When Cs_Rb in trigonal RbGaPH in P3m1 (substitution level 1/9) is calculated with PET-OMat-S (machine-learned potential), the ΔE_sub is 0.10 eV.
We ran r2SCAN meta-GGA on Ge_Si in orthorhombic HfTa₂WSi₂ in Fmm2 (substitution level 1/12) and found that its ΔE_sub is 0.80 eV.
When Co_Ni (next to 12 Ni) in hexagonal Fe₃Ni₁₃ in P-6m2 (substitution level 1/39) is calculated with DFT (PBEsol), the ΔE_sub is -0.02 eV.
When Se substituting for Sb (site 2 of 8) in InGa4Al3Sb8 in Cm (1 in 24) is calculated with r2SCAN+SOC (remark: doubtful: it includes the strain energy of another functional's geometry), the ΔE_sub is -0.37 eV.
When I_Br in tetragonal Fr₂LuAgBr₆ in I4/mmm (substitution level 1/18) is calculated with HSE06 hybrid DFT (remark: doubtful: it includes the strain energy of another functional's geometry), the ΔE_sub is 0.59 eV.
When I substituting for S in NbS in P-3m1 (1 in 18) is calculated with MACE-MPA-0 (machine-learned potential), the ΔE_sub is 2.92 eV.
When I_Te (site 1 of 3) in monoclinic Hg₆SeTe₅ in P2 (substitution level 1/10) is calculated with PET-OMAD-S (machine-learned potential), the ΔE_sub is -0.42 eV.
We ran SevenNet-l3i5 (machine-learned potential) on Nb_Al in rhombohedral Ti₃AlC in R-3m (substitution level 1/7) and found that its ΔE_sub is 1.67 eV.